cuprite Cu2O, H_i-Zn_Cu complex, charge 0, C1 but nearly Cs symmetry; r²SCAN (remark: the structure may be metastable in r2SCAN); H-Zn bond distance at the defect site: 1.610 Å; total magnetic moment (spin contribution): 0 Bohr magnetons